Simulation summary

[r²SCAN] diffusion of gallium along a Σ7 (321)[-111] symmetrical tilt grain boundary in face-centered cubic gold (remark: this method missed its lab check): Em of the substitutional Ga–Au vacancy pair along [-111] = 0.44 eV, Em of the substitutional Ga–Au vacancy pair along [1-45] = 0.44 eV, gallium interstitial or interstitialcy migration barrier in the [-111] direction = 0.69 eV, gallium interstitial or interstitialcy migration barrier in the [1-45] direction = 0.72 eV